crystal  system  functional  shortest Hf–O bond length [Å]  longest Hf–O bond length [Å]  Hf–P bond length to the adsorbate [Å]
HfO$_2$($\bar{1}$11) (monoclinic, hydroxylated, 2.3 terminal OH nm⁻² + 2.3 bridging OH nm⁻²)  surface Hf atom (bonded to 6 O, and to P of the adsorbate; 1.8 Å below the adsorbate-free surface's top heavy atom) beside intact adsorbed PH3, surface coverage 0.76 nm⁻²  r2SCAN+rVV10  2.03  2.24  2.88